DFT results

[r2SCAN meta-GGA] MnIr2 intermetallic (Cmcm, #63): G = 125 GPa, Young's modulus = 322 GPa